Computed values

Task: estimate the an optimally tuned hybrid result for Tb2Ge2O7 (space group Fd-3m) (remark: 4f levels left out).
Answer: calculated band gap 5.82 eV

Task: estimate the PBE0 result for RbNa5Ba3O6 (space group P21/m).
Answer: calculated band gap 2.93 eV

Q: What does HSE06 give for triclinic Cu2W4O13 (space group P-1)?
A: The calculated band gap is 1.58 eV.

Q: What does HSE06 give for orthorhombic ordered In0.5Al1.5O3 (space group Pna2_1)?
A: The calculated band gap is 5.18 eV.